{"compound": "[PbCl4]2− in water", "system": "seesaw, singlet", "method": "B3LYP-D4/C-PCM with 12 explicit outer waters", "remark": "a species may have a lower form", "mean length of the Pb–Cl bonds [angstrom]": 2.878, "nHB donated to outer-shell waters": 0.00, "total number of HBs accepted from the outer solvating waters": 10}